Compound; System; Method; Remark; Result
HfO2(-111) (monoclinic), bare then modified, O ⟶ 2 F at 10.7 nm⁻²; recoil ejection of HfF5 from the surface, outward-normal kick to the whole HfF5 group incl. shared ligands, 2 Hf-F and 3 F-Hf bonds to the surface, Hf 1.89 Å below the highest atom, 1.31 nm² cell, 0 K; DFT-r2SCAN; not checked against measurements; E_removal (neutral HfF5 to infinite separation, unrelaxed) 13.90 eV
chlorinated α-Al2O3(0001), with 5.1 terminal Cl and 5.1 bridging OH per nm²; recoil ejection of AlCl from the surface, kick along the outward normal to the group fragment of 1 Al and 1 Cl as a whole, which has 3 Al-O bonds to the surface and whose Al lies 2.09 Å below the highest atom, 1.37 nm² cell at 0 K; RPBE on r²SCAN geometries; not checked against measurements; frozen-atom removal energy (to take neutral fragment of 1 Al and 1 Cl far away with every atom frozen) 9.44 eV
Si(111) with singly terminated top-layer atoms (2.6 per nm² carrying F instead of Cl, any others keeping Cl); recoil ejection of F from the surface, outward normal impulse on the fluorine atom, bound to 1 surface silicon atom and recessed 0.45 Å from the highest atom, 1.15 nm² simulation cell at 0 K; HSE06 on r²SCAN geometries; the same calculation in r2SCAN missed its lab check on differences between elements' cohesive energies; rigid dissociation energy for loss of neutral F (no atoms relaxed) 5.60 eV
initially clean Cu(110) surface with Cl at a coverage of 8.4 × 10¹⁴ cm⁻²; recoil ejection of CuCl from the surface, outward kick normal to the surface on all of CuCl including shared ligands, 7 Cu-Cu, 1 Cu-Cl, 2 Cl-Cu bonds to the surface, Cu 1.82 Å below the highest atom, A = 0.72 nm², T = 0 K; DFT-r2SCAN; this method missed its lab check on differences between elements' cohesive energies; E_removal (neutral CuCl to infinite separation, unrelaxed) 4.00 eV
initially bare TiN(100), then modified (added O: 11.2 per nm²); recoil ejection of O from the surface, kick along the outward normal to the O atom, which has 2 O-Ti bonds to the surface and is outermost, 0.71 nm² cell at 0 K; r²SCAN+rVV10 on r²SCAN geometries; not checked against measurements; rigid dissociation energy for loss of neutral O (no atoms relaxed) 8.69 eV